First-principles data

Formula & Symmetry & Method & Result \\
\hline
TiTa8Nb2 & No. 12 & r2SCAN meta-GGA & net magnetization 0.00 μB per atom \\
SrTiPt & No. 129 & r2SCAN meta-GGA & V/N 24.9 Å³ per atom \\